DFT results

Crystal, Symmetry, System, Theory, Remark, Substitution energy [eV]
Yb5Cu2Cd, Fmmm, "Lu substituting for Yb (3-fold site), 1 in 20", PBEsol, doubtful, 0.1